First-principles data

Pd2Cu7Al2Sn (Imm2)
functional: HSE06
remark: doubtful: it includes the strain energy of another functional's geometry
mixing enthalpy with respect to Imm2 Pd2Cu7Sn3 and Imm2 Pd2Cu7Al3: 6.150 meV/atom